Simulation summary

vdW-DF3-opt2 gives the Cd(Zn) defect (site 4 of 4) in HgZn2SeTe2 (Pm) (12.5% Cd-doped) a calculated gap between filled and empty levels of 0.032 eV.
r2SCAN+D3(BJ) predicts that the I(Te) defect in stannite-type Cu2HgSnTe4 (sublattice concentration 1/16) has a calculated gap between filled and empty levels of 0.000 eV.